Cl on O's site next to Sr on Zr's site in monoclinic ZrO2 (P21/c) (charge -2, spin 1/2, on the O site with 3 Zr at a mean 2.09 Å, about C1 symmetry, nucleus: Zr with 7 O at 2.06 to 2.30 Å, 3.09 Å from the atom with the most spin) was studied in HSE06 (remark: hardly checked against measurements for such a metal; much of the isotropic part may be the PAW potential's error; the isotropic part is numerically unsure by about 3 MHz; the orbital term is left out, and may be large; the isotropic part lacks core polarization), where its a_iso(⁹¹Zr) equals 31.6 MHz. Within r²SCAN on HSE06 geometries, Al on Hf's site next to interstitial H in HfZrO4 (Pc) (polar orthorhombic phase, Hf and Zr in alternate (001) planes, charge +1, spin 1/2, about C1 symmetry, nucleus: Zr with 7 O at 2.04 to 2.29 Å, 2.28 Å from the atom with the most spin) (remark: a lower, rearranged state exists; the isotropic part is numerically unsure by about 3 MHz; the isotropic part lacks core polarization; in a test radical the isotropic part was over 25% off the all-electron value) is found to have an a_iso(⁹¹Zr) of 8.07 MHz.